LAK on r2SCAN geometries run on a-InGaZnO₄, O atom (bonded to 3 In and 1 Ga; 2.75 Å from the defect) at an O vacancy holding one H (charge -1; as H on metal; the missing O was bonded to 3 In and 1 Ga; nearest metals In at 2.1 Å, In at 2.3 Å, Ga at 2.4 Å, In at 2.6 Å and Ga at 3.7 Å) (remark: such values missed their lab check; a learned potential made the glass; metals trap two of the electrons, and in HSE06 such forms are almost never as stable as charge +1) finished: nuclear quadrupole coupling constant C_Q of ¹⁷O = -2.59 MHz